DFT results

clean wz-ZnO(10-10) surface, F atom (in F5Mo; bonded to Mo; F-Mo 1.85 Å; one of 2 alike) of reacted MoF6 (split into F5MoO (with O from the slab, on Zn) and F (on Zn)), surface concentration Γ = 0.75 nm⁻² by r²SCAN+rVV10 (remark: other products may be lower) => height above the adsorbate-free surface's top heavy atom 3.0 Å
pristine monoclinic HfO2(001), F atom (in F4Mo; bonded to Mo; F-Mo 1.80 Å) of reacted MoF6 (split into F4Mo (on Hf and O) and 2 × F (on Hf)), surface concentration Γ = 0.95 nm⁻² by r²SCAN+rVV10 (remark: the surface is metastable, as it has a lower form; other products may be lower) => height above the adsorbate-free surface's top heavy atom 2.8 Å
SH- and H-passivated Ge(100)-2×1 (one of each per dimer, SH lining one side of the row and H the other), Cl atom (in Cl3Hf; bonded to Hf; Cl-Hf 2.38 Å; one of 2 alike) of the adsorbed product of the step S-H* + HfCl4 → S-HfCl3* + HCl, surface concentration Γ = 0.78 nm⁻² by r²SCAN+rVV10 (remark: the product may have lower forms) => height above the adsorbate-free surface's top heavy atom 0.7 Å